Computed values

With r²SCAN, we obtain for O vacancy in the vicinity of the a-Al$_{2}$O$_{3}$/a-ZrO$_{2}$ interface (1.9 Å into the amorphous Al2O3 from interface 1, at a site bonded to 3 Al) (remark: one site in one model; shallow levels aren't counted; includes a wider rearrangement of the stack; a lower structure may be missing) a q(E$_{F}$ = E$_{VBM}$), a-ZrO$_{2}$ of 2 e and a stable charge state at the CBM of amorphous ZrO$_{2}$ of 0.00 e.